{"compound": "cesium yttrium manganese bromide CsYMnBr₆", "space_group": "No. 149", "method": "HSE06 hybrid DFT", "largest single-site spin moment (m_max) [μ_B]": 4.679}
{"compound": "VGeO₄", "space_group": "No. 82", "method": "r2SCAN meta-GGA", "largest single-site spin moment (m_max) [μ_B]": 0.798}
{"compound": "Mg₂MnPd₃ intermetallic", "space_group": "No. 164", "system": "(101̄0) face, 7.6-Å-thick slab", "method": "DFT (PBEsol)", "remark": "not the ground state; doubtful: the result may have an error that comes from the set-up or the analysis", "largest single-site spin moment (m_max) [μ_B]": 4.149}
{"compound": "MnTiF6", "space_group": "Fm-3m", "method": "HSE06 hybrid DFT", "largest single-site spin moment (m_max) [μ_B]": 4.475}